Computed values

## YScSi2O7 in C2/c, C2 order with 33% unlike pairs
HSE06 results
remark: doubtful: it includes the strain energy of another functional's geometry
relative energy vs. the C2 ordering with 100% heteroatomic pairs: 17.88 meV atom⁻¹

## Na2BiSbO4 in C2, #5, C2 configuration, 67% heteroatomic pairs
PBE results
relative energy vs. the C2 ordering with 100% heteroatomic pairs: 2.887 meV atom⁻¹

## ZrGeSi2O8 in C2, #5, C2 configuration, 50% heteroatomic pairs
AM05 results
remark: doubtful: it includes the strain energy of another functional's geometry
relative energy vs. the C2 ordering with 100% heteroatomic pairs: -0.727 meV atom⁻¹

## LuScSi2O7 in C2/m, #12, C2 configuration, 67% heteroatomic pairs
r2SCAN results
remark: doubtful: a label or description may not fit the structure that was computed
relative energy vs. the C2 ordering with 100% heteroatomic pairs: 0.426 meV atom⁻¹